Calculated properties

orthorhombic YThP4 (Pmn21, #31); PBEsol; mean distance from Y to its 9 nearest neighbours: 2.880 Å
Mg2WB6 (P6/mmm); PBEsol; density of states within about 0.4 eV of the Fermi level: 0.235 states/eV per atom
rhombohedral In2CTe (R3m, #160), (11-20) surface, thickness t = 5.9 Å; PBEsol; calculated band gap: 0.33 eV
rhombohedral AlGa3AsP3 (R3m, #160); PBEsol; lattice constant a: 7.778 Å; lattice constant c: 9.522 Å
cubic SnSi3Ge4 (P-43m, #215); r2SCAN; shear modulus (Hill average): 54.20 GPa; Young's modulus (Hill average): 131.1 GPa; energy of mixing from SiGe and SnGe in the F-43m structure: 42.24 meV/atom; Poisson's ratio (Hill average): 0.210; Vickers hardness (empirical estimate): 8.184 GPa; longitudinal speed of sound in a polycrystal: 5.753 km/s
tetragonal AuBr (P42/ncm, #138), 2D sheet, number of layers: 4; PBE+D3(BJ); ionization energy: 5.30 eV
rhombohedral PbMgSe2 (R-3m, #166), Sb_Mg, substitution level 1/7; r2SCAN (remark: doubtful); substitution energy: 3.53 eV
RhPtO4 (Cmmm), (010) surface, 6.4 Å film; PBE; work function: 6.53 eV
β-Sn3N4 (P63/m), (10-10) surface, 7.6 Å film; PBE; work function: 5.65 eV
SnGeSb2SeTe4 (Cm); PET-OMat-S (machine-learned potential); highest zone-centre vibration of the computed cell: 162.4 cm⁻¹
tetragonal Lu2Si3N4O3 (P-421m, #113), (1 0 0) surface, thickness t = 11.4 Å; PBE; ionization energy: 4.73 eV
Sn3ZnO4 (Pmm2), sheet, 2 layers; HSEsol; calculated band gap: 1.73 eV
rhombohedral MgCd3S2Te2 (R3m, #160), (11-20) surface, thickness t = 4.3 Å; r2SCAN (remark: doubtful: it includes the strain energy of another functional's geometry); surface energy: 0.27 J/m2
Hf2Pt2Se3STe4, 2D sheet; HSEsol (remark: doubtful: the cells may differ in a second way, such as a distortion that only some of them made, so their differences needn't come from the stated change); electron affinity: 4.46 eV
W4SSe7 (Cm), sheet, 1 layer; rev-vdW-DF2 (remark: doubtful); electron affinity: 3.70 eV
hexagonal Li3P, Si_P, doped at 1 in 18, biaxially strained by +2% in the (0001) plane; PBEsol; lattice constant a: 4.314 Å; lattice constant c: 7.530 Å; mean distance from the doped site to its 11 nearest neighbours: 2.691 Å; change in volume per atom: 0.449 %
hexagonal Pd6Si2Ge (P-6, #174); PBE (remark: doubtful: it includes the strain energy of another functional's geometry); energy of formation: -0.64 eV/atom
trigonal HfSSe (P3m1, #156), 2D sheet, 1L; LDA; cleavage energy: 0.27 J/m2
BN (F-43m); PBEsol; calculated band gap: 4.28 eV; vs expt.: band gap = 6.4 eV (zincblende, 300 K)
tetragonal Mg4P2Se (P4/mmm, #123), Te_Se, substitution level 1/4; PBEsol (remark: doubtful: it includes the strain energy of another functional's geometry); substitution energy: 1.48 eV
rhombohedral In2Ga2SbP3 (R3m, #160); PET-MAD-S 1.6 (machine-learned potential); shear modulus (Hill average): 30.82 GPa; Young's modulus (Hill average): 79.04 GPa; elastic constant C11: 99.58 GPa; elastic constant C12: 38.56 GPa; elastic constant C13: 35.28 GPa; elastic constant C33: 130.3 GPa
η-AuSn4 (Ccce, #68), (0 0 1) surface, thickness t = 9.8 Å; r²SCAN+rVV10 (remark: doubtful: it includes the strain energy of another functional's geometry); surface energy: 0.65 J/m2
Sr2LaTaAs4 (C2/m); PBE; shortest distance between two atoms: 2.681 Å
trigonal Mo4SSe7 (P3m1, #156), V_Mo^{0} (site 4 of 4), supercell size: 36 atoms, reference: pure elements; MACE-MPA-0+D3(BJ) (machine-learned potential); defect formation energy: 4.27 eV